{"formula": "iridium monosilicide (IrSi)", "sg": "Pnma, no. 62", "case": "Cl interstitial, ground-state configuration, 1 Si and 3 Ir around Cl, matrix Si forced out of lattice positions", "xc": "r2SCAN", "shortest chlorine-silicon distance [Å]": 2.11, "shortest chlorine-iridium distance [Å]": 2.26, "off-centre distance of chlorine from the closest ideal silicon site (vacated) [Å]": 1.25}